Computed values

crystal & space group & case & observed & method & remark & result \\
\hline
N2/RuAl(110), clean surface & - & associative (non-dissociative) adsorption at 1.00 nm⁻² & - & RPBE & - & shortest bond from adsorbate N to surface Ru 1.98 Å \\
isolated neutral Cl–Mn atom pair & - & manganese projectile, chlorine target at rest, energies in the laboratory system, classical scattering by the repulsive branch of the lowest state identified & - & scalar-relativistic r²SCAN & not checked against measurements & nuclear stopping cross section (at 255 eV) 373 eV Å²; nuclear stopping cross section (at 765 eV) 665 eV Å²; nuclear stopping cross section (at 2550 eV) 1120 eV Å²; nuclear stopping cross section (at 7649 eV) 1560 eV Å² \\
the gas-phase dissociation CoCl2(OH) → CoCl2 + OH & - & - & - & B2GP-PLYP-D3(BJ)//ωB97X-D3(BJ) & not checked against measurements & bond dissociation energy at 0 K 1.75 eV \\
aqueous oxidation of the Si-H bond of SiH(SiH3)2-H (a cluster model of silicon) by H2O2 with HF & - & 3 extra waters included explicitly, relative to the preassociated etchant at 1 M, single-step oxidation path & - & ωB97M-V/SMD//B3LYP-D4 & this method missed its lab check; probably too high, as this functional overestimates saddles with a long O-O bond & Gibbs energy of the transition state relative to the separated reactants (Si-O forms, H-O forms, Si-H breaks, O-O breaks and 2 H transfers, 25 °C) 166.0 kJ/mol \\
HfZrO4 & Cmmm & La on Zr's site & - & DD-RSH-CAM & a lower state may be missing; this method missed its lab check on levels & zero phonon line (electron capture at charge 0) 5.12 eV; relaxation energy (electron capture at charge 0) 1.62 eV; mean phonon energy (electron capture at charge 0) 47 meV; lower bound on the Huang Rhys factor (electron capture at charge 0) 34.2; classical barrier to nonradiative capture (electron capture at charge 0) 1.89 eV; emission peak if radiative (electron capture at charge 0) 3.50 eV \\
reaction SiOCH(CH2N(CH3)2)(CH3)* → dmap* + Si* on Ni/Si-terminated NiSi(010) (axes b < a < c) & - & dmap: 1-dimethylamino-2-propoxide & - & harmonic transition-state theory on optB88-vdW//rev-vdW-DF2 & the same calculation in rev-vdW-DF2 missed its lab check on barriers & log10 of the forward rate constant in s⁻¹ (200 °C) 4.1; log10 of the forward rate constant in s⁻¹ (300 °C) 5.6; log10 of the forward rate constant in s⁻¹ (400 °C) 6.6; log10 of the backward rate constant in s⁻¹ (300 °C, per site at unit coverages) 3.5 \\
non-crystalline In-Zn oxide of metal composition In:Zn = 1:2 & - & O atom (of a hydroxyl; neighbours Zn at 1.95 Å (which has 4 O), Zn at 1.99 Å (4 O), Zn at 2.04 Å (4 O); H at 1.030 Å; 1.03 Å from the defect) at interstitial H (charge +1; as a hydroxyl; nearest metals Zn at 2.4 Å, Zn at 2.6 Å, Zn at 2.6 Å, Zn at 2.6 Å and Zn at 2.7 Å) & - & LAK on r²SCAN geometries & such values missed their lab check; a learned potential made the glass; the structure isn't a minimum in HSE06 & quadrupole coupling C_Q of ¹⁷O -3.09 MHz; field-gradient asymmetry η 0.22 \\
orthorhombic antipolar HfO2 (space group No. 61, Pbca) containing calcium on 3.12% of its cation sites and charge-balancing oxygen vacancies on 1.56% of its O sites & - & film constrained in plane to the (111) net of the polar phase, biaxially strained by -2%, own lowest-energy orientation, alloy modeled by one Hf31CaO63 SQS & - & HSE06 on r²SCAN+rVV10 geometries & not checked against measurements & computed band gap (counting any defect levels) 5.47 eV \\
splitting of cyclo[CH(SiI)CHCHCHCH]* into cyclopentadienyl* and SiI* on C54-type TiSi2(111) with Si termination & - & - & - & harmonic transition-state theory on rev-vdW-DF2 & this method missed its lab check on barriers; the surface itself rearranges & log10 of the backward rate constant in s⁻¹ (300 °C, per site at unit coverages) 6.3 \\
diamond cubic Si & Fd-3m & interstitial Ti, charge +1, 3 unpaired electrons & - & HSE06 & - & distance from Ti to Si (the 4 nearest Si) 2.47 Å; stretching force constant between Ti and Si (the 4 nearest Si) 5.6 eV/Å²; distance from Ti to Si (the 5th to 10th nearest Si) 2.76 Å; stretching force constant between Ti and Si (the 5th to 10th nearest Si) 2.7 eV/Å² \\
an isolated pair of neutral Zr and Pb atoms & - & lowest electronic state found, spin-unrestricted & - & scalar-relativistic CCSD(T) & less sure, as one determinant describes the pair poorly; unlike r2SCAN's & net number of unpaired spins (1.8 Å apart) 0.00 \\
β-Si3N4 & - & substitutional Se on the N site (SeN), 3-fold Si-coordinated N site, mean distance 1.74 Å, total magnetic moment 0 μB for q = -1 and 1 μB for q = -2, metastable configuration for q = -1 & - & r2SCAN & it has rearranged away from the named sites; one charge is never the lowest (negative U); such energies were too low in their lab check & vertical emission energy if radiative (electron capture at charge -1) 0.24 eV; vertical photoionization energy (electron release from charge -2) 2.43 eV; vertical emission energy if radiative (hole capture at charge -2) 2.56 eV; vertical photoionization energy (hole release from charge -1) 4.75 eV \\
organosilicate glass (SiCOH) with one methyl group to three Si (modelled as Si30C10O55H30) & - & reaction Si-CH3 + HF → Si-F + CH4 of one molecule with one Si-CH3 bond, at one 1.83 Å bond picked for a low product, with the attacked Si bonded to 3 O and 1 C, and the leaving C to 3 H and 1 Si at angles of 110°, 111° and 112° to the bond, in the product & - & r²SCAN+rVV10 & the glass is a bond-switching model & distance from the attacked Si to the molecule's F 1.58 Å \\
Ir(111), with a quarter layer of O in fcc hollows (2×2) & - & surface Ir atom (bonded to 9 Ir, and to C of the adsorbate; 1.1 Å below the adsorbate-free surface's top heavy atom) beside reacted GaEt3 (split into C2H5Ga (on Ir and O), C2H5 (on O) and C2H5 (on Ir)), coverage 0.98 per nm² & - & r²SCAN ΔSCF on r²SCAN+rVV10 geometries & its lab check passed, but had no case like this; other products may be lower & core-level Ir 4f7/2 binding energy (from the Fermi level, calibrated to one measured line) 60.31 eV; core-level Ir 4f7/2 binding-energy shift (relative to the substrate's own line) -0.50 eV; initial-state part of the Ir 4f7/2 shift (relative to the substrate's own line) -0.60 eV; final-state (screening) part of the Ir 4f7/2 shift (relative to the substrate's own line) 0.10 eV \\
InGaZnO4 & P2/m & N–vacancy defect pair (NO–VO), ordered-cation model, one O site coordinated by 2 Ga and 2 Zn at 2.03 Å on average, another O site by 3 In and 1 Zn at 2.12 Å on average, total magnetization 0 μB (q = +3) and 1 μB (q = +2) & - & r2SCAN & one charge is never the lowest (negative U); a lower electronic state was found; the pair isn't bound at some charges; an unsure charge correction; one charge would lose its carrier to a band; one vibration describes it poorly; such barriers missed their lab check, and real ones can be far lower & classical capture barrier from the configuration-coordinate curves (hole capture at charge +2) 1.62 eV \\
ferroelectric orthorhombic ZrO2 & - & substitutional Pd on the Zr site (PdZr) & - & r²SCAN with HSE06 band edges & less sure for a partly filled d or f shell; the host's gap may be too narrow & transition level above valence band (-2/-3) 3.79 eV; transition level below conduction band (-2/-3) 1.71 eV; transition level above valence band (-3/-4) 4.08 eV; transition level below conduction band (-3/-4) 1.42 eV \\
aqueous Si–O hydrolysis (cluster: Si(OH)F2-OSi(OH)3, model for: SiO2, reagent: H2O, assisting species: H3PO4) & - & associative attack at 1 molar etchant, with 3 more water molecules included explicitly & - & PBE0-D3(BJ)/SMD//B3LYP-D4 & this method missed its lab check; in ωB97M-V/SMD it lies below a neighboring minimum, so is no barrier from that side & Gibbs energy of the third transition state relative to the separated reactants (H transfer, 25 °C) 36.8 kJ/mol \\
non-crystalline In-Ga oxide of metal composition In:Ga = 2:1 & - & O atom (bonded to 3 In and 1 Ga; 3.88 Å from the defect) at interstitial H (charge -1; as H on metal; nearest metals In at 1.9 Å, In at 1.9 Å, Ga at 2.5 Å, Ga at 2.6 Å and In at 3.2 Å) & - & HSE06 on r²SCAN geometries & such values missed their lab check; a learned potential made the glass; usually not the lowest form at this charge; includes a lasting rearrangement of the glass & quadrupole coupling C_Q of ¹⁷O 2.82 MHz \\
gas-phase dissociative ionization e⁻ + Br2 → Br⁺ + Br + 2 e⁻ & - & parent molecule: bromine & - & B2GP-PLYP-D3(BJ)//ωB97X-D3(BJ) & this method's mean absolute error is over its lab check's limit & thermochemical threshold energy at 0 K 13.47 eV \\
polar o-phase HfO2 (Pca2_1) doped with Y on 6.25% of cation sites, with 1.56% of the O sites vacant for charge compensation and a further 1.56% vacant uncompensated & - & no applied stress, one SQS realization with cell contents Hf30Y2O62 & - & r²SCAN+rVV10 & - & mean Bader charge of Y 2.23 e; mean Bader charge of Hf 2.69 e; mean Bader charge of O -1.37 e \\
polar orthorhombic (Pca21) HfO2 with Ce on 12.5% of the cation sites, with the dopants filling adjacent cation planes in turn, normal to the polar phase's a axis & - & stress-free, Hf28Ce4O64 cell, lowest unconstrained path found for polarization reversal in 32 formula units & - & r²SCAN+rVV10 & not checked against measurements & switching barrier 55.5 meV per formula unit \\
wurtzite Al0.67Sc0.33N with 8.33% Ga on the cation sublattice & - & (0001) layer biaxially strained by +1%, one Al28Sc16Ga4N48 quasirandom cell, no configurational averaging & - & r2SCAN & not checked against measurements & static permittivity perpendicular to c (at fixed strain) 9.77; static permittivity along c (at fixed strain) 13.93 \\
180° wall between polar domains on the (10-10) plane of wurtzite Ga0.833Y0.167N & - & IDB*-type inversion domain wall (zigzag), one random occupation of a 216-site cell & - & HSE06 on r²SCAN+rVV10 geometries & not checked against measurements & wall energy 218 mJ/m²; mean barrier for the wall to move one step, held flat 464 mJ/m² \\
the gas-phase reaction [Be(NMe2)2]2 → 2 Be(NMe2)2 & - & - & - & ωB97M(2)//PBE0-D3(BJ) & not checked against measurements & dissociation enthalpy at 298 K 225.1 kJ/mol \\
RuF dissociation step (RuF(a) → Ru(a) + F(a)) on Ru(0001) with an existing carbon adlayer of 3.9 atoms/nm² & - & 1.02 nm² of surface per periodic cell & - & RPBE//rev-vdW-DF2 & this method puts whole depositions too far uphill; the search may have missed a lower arrangement of the layer & reaction energy (each species adsorbed separately) 1.18 eV \\
the aqueous oxidation of the Ge-H bond of GeH(SiH3)(OH)-H (a cluster model of SiGe) by HO2⁻ & - & 3 further explicit waters, etchant at 1 mol/L, multistep oxidation & - & r²SCAN-D4/SMD//B3LYP-D4 & this method missed its lab check; the change with temperature is unreliable; ωB97M-V's barriers for Ge and SiGe are far above those from measured etch rates & log10 of the Eyring rate per bond in s⁻¹ (80 °C, 1 mol/L of etchant) 1.4 \\
gas-phase dissociative electron attachment e⁻ + ZnEt2(py) → ZnEt(py) + C2H5⁻ & - & py: pyridine & - & r²SCAN-D4//ωB97X-D3(BJ) & not checked against measurements & thermochemical threshold energy at 0 K 2.83 eV \\
S substituting for Al at the coincidence interface of NiAl(110) with Si-terminated 3C-SiC(111) & - & one solute atom per 1.16 nm², matched at 10:14 surface cells, rotated by 10.9°, SiC strained by 1.4% and -0.6% & - & RPBE & the same calculation in r2SCAN missed its lab check; an idealized interface, with no sites tried inside the SiC; includes a transfer of charge that parted faces wouldn't have & Rice-Wang change in the work of separation per solute atom (negative if embrittling) (solute on the SiC fracture surface) -1.12 eV \\
amorphous In-Ga-Zn-O (In:Ga:Zn = 3:1:1) & - & O atom (bonded to 2 In and 2 Zn; to 2 In and 1 Zn without the defect; 3.25 Å from the defect) at an O vacancy holding one H (charge -1; as H on metal; the missing O was bonded to 2 In and 1 Zn; nearest metals In at 1.6 Å, In at 2.1 Å, In at 2.2 Å, Zn at 2.6 Å and Zn at 3.1 Å) & - & r2SCAN & not checked against measurements; a learned potential made the glass; it may ionize in a larger cell; metals trap two of the electrons, and in HSE06 such forms are almost never as stable as charge +1; without the cell's charged background, about 0.2 eV higher per unit of positive charge; with the core hole its sign may differ & initial-state O 1s binding-energy shift (relative to its element's mean in the defect-free film) -0.20 eV; initial-state O 1s binding-energy shift (relative to the same atom without the defect) 0.22 eV \\
amorphous HfO2/amorphous InGaZn4O7 heterostructure & - & added N atom (bonded to 1 N at 1.51 Å, 2 Zn at 1.97 to 1.98 Å and 1 Hf at 2.16 Å; 1.1 Å into the amorphous InGaZn4O7 from the interface) at an O vacancy with 2 N in place of 2 O beside it (charge +2; 0.8 Å into the amorphous InGaZn4O7 from the interface) in a stack & - & r²SCAN ΔSCF on HSE06 geometries & atoms' shifts narrowly missed their lab check; one small model of the interface; includes a wider rearrangement of the stack; atoms move off their sites & core-level N 1s binding energy (from the valence band maximum of amorphous InGaZn4O7, calibrated to one measured line) 396.00 eV \\
reaction Co(tmeda)(C2H5)Cl* → Co(tmeda)Cl* + C2H5* on Al/Co-terminated CoAl(110) & - & tmeda: tetramethylethylenediamine & - & harmonic transition-state theory on rev-vdW-DF2 & this method missed its lab check on barriers; a lower path, on which other bonds change too, may exist; no saddle, as the path falls straight to the products & log10 of the backward rate constant in s⁻¹ (300 °C, per site at unit coverages) 0.4 \\
GaAs & - & substitutional Ge on the As site (GeAs) & GaAs (zincblende, F-43m): defect level above the valence band = 0.0404 eV (for Ge, acceptor) & HSE06 & spin-orbit coupling matters here, and is left out; may be too deep; not checked against measurements & transition level above valence band (0/-1) 0.18 eV; transition level below conduction band (0/-1) 1.18 eV \\